orthorhombic In2ZnBa5 (0 1 0) in Pbam (film thickness 21.2 Å) was studied in DFT (PBEsol), where its workfunction equals 2.14 eV.
Al_Nb in anti-NiAs-type niobium nitride (1/18 substitution) was studied in HSE06 hybrid DFT, where its ΔE_sub equals 2.31 eV.